{"compound": "Cu2SnS3", "space_group": "Cc", "system": "+1% uniaxial strain along [001], other dimensions held", "method": "HISS", "theoretical Eg (direct) [eV]": 1.391, "strain energy Es [meV per atom]": 0.720, "uniaxial stress σ (positive in tension) [GPa]": 1.185}